Computed values

Formula	Symmetry	System	Method	Remark	Result
BiSbSeTe<sub>2</sub>	R-3m, #166	-	PBEsol+D3	doubtful: the gap is so narrow that the bands may be crossed or inverted	calculated band gap 0.05 eV
MgPb<sub>2</sub>SSe<sub>2</sub> (100) surface	Imm2, #44	10.2 Å slab	PET-MAD-S 1.6 (machine-learned potential)	-	surface energy γ 0.62 J/m^2
Ga<sub>7</sub>AlN<sub>6</sub>P<sub>2</sub>	Cm, #8	neutral N vacancy defect (site 2 of 6), 32-atom cell, chemical potentials of the pure elements	PET-OMat-S (machine-learned potential)	-	energy of formation 3.41 eV
Hf<sub>2</sub>ZrS<sub>5</sub>Te	P1, #1	-	PET-OMat-S+D3(BJ) (machine-learned potential)	-	mixing energy relative to Hf<sub>3</sub>S<sub>5</sub>Te and Zr<sub>3</sub>S<sub>5</sub>Te in the R3 structure 0.209 meV atom⁻¹
RaMg<sub>2</sub>S<sub>3</sub> (010) surface	Immm, #71	5.2 Å slab	r2SCAN+D4	-	surface energy γ 0.50 J/m^2
SrV2O6	C2/m	-	PBEsol	doubtful	average electron effective mass 1.83 mₑ
HfTaN2	P-3m1	(10-10) surface, 10.3 Å film	r2SCAN	-	density of electronic states g(E) within roughly 0.2 eV on either side of the Fermi level 0.080 states/eV per atom
CaCo<sub>3</sub>B<sub>2</sub>	P6/mmm, #191	neutral Co vacancy defect, supercell size: 36 atoms	HISS	-	density of electronic states g(E) within roughly 0.4 eV on either side of the Fermi level 0.142 states/eV per atom
Ta<sub>2</sub>Pt (101) surface	I4/mmm, #139	13.7 Å slab	vdW-DF-C09	-	work function φ 4.18 eV
Ir<sub>3</sub>Rh (100) surface	I4/mmm, #139	9.5 Å slab	BLYP	-	work function φ 4.90 eV
La<sub>3</sub>ScSn<sub>12</sub>	P4/mmm, #123	neutral Sn vacancy defect (site 3 of 5), 32-atom cell, chemical potentials of the pure elements	r2SCAN	-	energy of formation 0.61 eV
Y<sub>4</sub>Pd<sub>2</sub>Ag	R-3m, #166	-	PBEsol	without LO-TO splitting	highest Γ-point phonon frequency 164 cm⁻¹
Ti<sub>3</sub>Pt<sub>2</sub>NiGe<sub>3</sub> (11-20) surface	P3m1, #156	8.2 Å slab	HSE06	doubtful: it includes the strain energy of another functional's geometry	surface energy γ 2.21 J/m^2
Hf<sub>2</sub>CoAu (100) surface	P2<sub>1</sub>/m, #11	10.0 Å slab	r2SCAN	-	work function φ 4.34 eV
Zr<sub>2</sub>BiO<sub>2</sub>	I4/mmm, #139	-	SevenNet-l3i5 (machine-learned potential)	-	G<sub>VRH</sub> 37.78 GPa; E<sub>Hill</sub> 96.92 GPa; elastic modulus C<sub>11</sub> 152.7 GPa; elastic modulus C<sub>12</sub> 85.89 GPa; elastic modulus C<sub>13</sub> 36.43 GPa; elastic modulus C<sub>33</sub> 91.13 GPa
Ba<sub>2</sub>TeS<sub>4</sub>	P2<sub>1</sub>/m, #11	P incorporated on the S sublattice (site 1 of 3), 1/16 substitution	LDA	-	total spin moment per cell 0.990 μ_B; largest local magnetic moment (spin contribution) 0.467 μ_B